Computed values

Formula & Symmetry & System & Theory & Result \\
\hline
Al2Lu & P6/mmm, No. 191 & - & PET-MAD-S 1.6 (machine-learned potential) & volume per atom 20 Å3/atom \\
FeBaSeO6 & C2, No. 5 & two-up, two-down spin sequence & optPBE-vdW & largest atomic spin magnetic moment 1.614 Bohr magnetons; ΔE vs. the FM-start solution 12.92 meV per Fe atom \\
MoAu3Ni & C2/c & - & r2SCAN & density of electronic states g(E) within roughly 0.2 eV on either side of the Fermi level 0.801 states/eV per atom \\
Ta7Ti & P4/mmm, No. 123 & uniaxial strain ε = -1% along [001] & MS-PBEl & density of electronic states g(E) within roughly 0.2 eV on either side of the Fermi level 1.516 states/eV per atom \\
C10H4N4S4 & P2_1/c, No. 14 & under 4 GPa & HSE06+D3 & maximum first-shell C–neighbour separation r_max 1.432 Å; volumetric change -18.01 % \\
Sn3As2Se6 & P-3, No. 147 & - & PBEsol & volume per atom 27 Å3/atom \\
Na3SbTe4 & C2/m, No. 12 & in the Ag3SbTe4 lattice & r2SCAN-L & density of electronic states g(E) within roughly 0.2 eV on either side of the Fermi level 0.854 states/eV per atom \\
YSnGe & P63/mmc & - & r2SCAN+SOC & formation energy per atom -0.4 eV per atom \\
inverse perovskite InTi3N & - & biaxial ε∥ = -2.4%, (111) plane & PBEsol & strain energy per atom 11.38 meV atom⁻¹; average in-plane stress (tensile positive) -5.536 GPa \\
RhSr2BaO5 & Immm, No. 71 & - & PET-MAD-S 1.6 (machine-learned potential) & B0 112 GPa \\
Sr2GeO4 & Fddd & - & HSE06+BSE & index of refraction n at a wavelength of 589 nm accounting for electron-hole attraction 1.863 \\
Pd5Ga & Pmmn & - & PBEsol & B0 196 GPa \\